{"compound": "tetragonal MgIr2Zn5", "space_group": "P4/mmm", "method": "r2SCAN", "energy above competing phases [meV/atom]": 35, "states at Fermi level [per eV per atom]": 0.32}